DFT results

hydroxylated monoclinic HfO2(001) surface (7.6 bridging OH/nm²), surface Hf atom (bonded to 6 O, and to N of the adsorbate; 1.0 Å below the adsorbate-free surface's top heavy atom) beside the adsorbed product of the step O-H* + Sn(NMe2)4 → O-Sn(NMe2)3* + HNMe2, coverage 0.95 per nm² by r2SCAN ΔSCF on r2SCAN+rVV10 geometries (remark: its lab check passed, but had no case like this; its calibration, in a metal, may not carry over; the product may have lower forms; less sure for a transition metal in a compound) → Hf 4f7/2 core-level binding energy (CLBE, from the surface's pre-adsorption vacuum level, aligned to one measured peak) 21.33 eV
bare Ru(0001), Hf atom (bonded to 4 Cl, and to 2 Ru of the surface) of intact adsorbed HfCl4, coverage 0.99 per nm² by r2SCAN ΔSCF on r2SCAN+rVV10 geometries (remark: its lab check passed, but had no case like this; its calibration, in a metal, may not carry over; less sure for a transition metal in a compound) → Hf 4f7/2 core-level binding energy relative to E_F (calibrated against one experimental peak) 15.57 eV
dehydrated amorphous SiO2 with strained, exposed Si sites and 1.4 free OH/nm², Hf atom (in Cl3Hf; bonded to 3 Cl, and to O of the surface) of the adsorbed product of the step O-H* + HfCl4 → O-HfCl3* + HCl, coverage 0.69 per nm² by r2SCAN ΔSCF on r2SCAN+rVV10 geometries (remark: its lab check passed, but had no case like this; one small patch, and a learned potential made the glass; the surface is metastable, as it has a lower form; its calibration, in a metal, may not carry over; the product may have lower forms; less sure for a transition metal in a compound) → Hf 4f7/2 core-level binding energy (CLBE, from the surface's pre-adsorption vacuum level, aligned to one measured peak) 23.37 eV
Ir(111) with a quarter monolayer of O adsorbed at fcc hollows in a (2×2) pattern, Hf atom (bonded to 4 N, and to O and Ir of the surface) of intact adsorbed Hf(NMe2)4, coverage 0.98 per nm² by RPBE ΔSCF on r2SCAN+rVV10 geometries (remark: its lab check passed, but had no case like this; its calibration, in a metal, may not carry over; less sure for a transition metal in a compound) → Hf 4f7/2 core-level binding energy relative to E_F (calibrated against one experimental peak) 15.15 eV